First-principles data

Compound & Space group & Case & Functional & Longest I bond length in the first coordination shell [Å] & Lattice strain Δd/d_0 of the (001) planes [%] \\
\hline
SrPb2O2I2 & C2/m & +1% biaxial strain in the (001) plane & r2SCAN+rVV10 & 3.244 & -0.926 \\